DFT results

compound; symmetry; system; method; remark; result; experimental value
MgSiO₃ post-perovskite; Cmcm, No. 63; +2% [010] uniaxial strain; r²SCAN; -; "a 2.683 Å; b-axis length 9.261 Å; c-axis lattice parameter 6.624 Å; mass per unit volume 4.051 g cm⁻³; nearest-neighbor distance averaged over all atoms 1.848 Å; d_min(Mg–first shell) 2.041 Å"; unstrained MgSiO3 (high clinoenstatite (triclinic)): density = 3.075 g/cm³ (298 K)
Nb₃Zn intermetallic; Pm3̄m, No. 221; using the Zr₃Zn cell parameters; r²SCAN; without LO-TO splitting; ω_max(Γ) 157 cm^-1; -
Rh2NiZn4; I4/mmm; -; SevenNet-0 (machine-learned potential); -; lowest zone-center optical phonon frequency (negative if imaginary) 46.12 cm^-1; -
TaCo₂Ni intermetallic; P4/mmm, No. 123; -; GGA-PBEsol; -; compression modulus 261 GPa; -
TiTa2Ir; P42/mmc; -; HSE; -; calculated bandgap 0.00 eV; -
BaTiF6; Cmme; -; SevenNet-l3i5+D3(BJ) (machine-learned potential); -; ΔE_f -3.61 eV atom⁻¹; -
Zr₃C₂Si; P6₃/mmc, No. 194; -; r²SCAN; -; ΔE_f -0.96 eV atom⁻¹; -
cobalt germanide Co₃Ge; I4/mmm, No. 139; -; WC; -; "near-Fermi-level density of states (DOS, window half-width ≈ 0.2 eV) 1.290 states/eV per atom; average v_F 2.094 10⁵ m/s; spin polarization P close to the Fermi level -55.84 %; largest local magnetic moment (spin contribution) 1.336 μB"; -
Cu4Ag4Ge; I4/mmm; -; r²SCAN; -; atomic volume 14.7 Å³/atom; -
CdAu₂Sn intermetallic; Fm3̄m, No. 225; -; vdW-DF-cx; -; ΔE_f -0.10 eV atom⁻¹; -
Ga4AlN2As3; R3m; +1% biaxial strain in the (0001) plane; HSE; -; calculated bandgap 0.00 eV; -
B₂NP; R3m, No. 160; +1.5% (101̄0) biaxial strain; GGA-PBEsol; -; atomic volume 8.9 Å³/atom; -
La₃As₂S; Immm, No. 71; -; GGA-PBEsol; -; atomic volume 27.2 Å³/atom; -
silver lutetium bromide Ag₃LuBr₆; R3, No. 146; using the Na₃LuBr₆ cell parameters; GGA-PBEsol; -; calculated bandgap 1.98 eV; -
C₃IN; P2₁/m, No. 11; -; HSE06+D3; -; lowest zone-center optical phonon frequency (negative if imaginary) 21.91 cm^-1; -
Ar; Pm3̄n, No. 223; -; rVV10; without LO-TO splitting; ω_max(Γ) 126 cm^-1; -